First-principles data

## Br6 Sn1 Zr1 in C2/m
GW (G0W0 from r2SCAN) results
computed E$_{g}$: 3.18 eV

## Ba1 Ge1 O6 Os1(11$\bar{2}$0) surface in P312, 7.7 Å slab
PBEsol results
computed E$_{g}$: 0.55 eV

## In2MnNiO6 in P21/c
r2SCAN results
computed E$_{g}$: 1.58 eV

## Co1 Ni3 Pt2(010) surface in Cm, 6.6 Å slab
HSE06 results
computed E$_{g}$: 0.00 eV